Calculated properties

ωB97M-V/C-PCM//B3LYP-D4 with no outer waters run on aqueous conversion of [Sn(C₃H₂O₄)(OH)₂(H₂O)₂] and C₃H₄O₄ into [Sn(C₃H₂O₄)₂(H₂O)₂] with elimination of 2 H₂O, ligand, in any protonation state: malonate (remark: not checked against measurements, and ωB97M-V/SMD's mean absolute error on binding constants is 9.3 log units) finished: base-10 logarithm of the equilibrium constant at 25 °C = -1.0